ordered NbAs0.5P0.5 (space group Pc), +3% biaxial strain in the (001) plane, other dimensions held | DFT-PBEsol | average nearest-neighbour interatomic distance 2.576 Å | minimum distance from As to its nearest neighbors 2.607 Å | maximum first-shell As–neighbour separation r_max 2.702 Å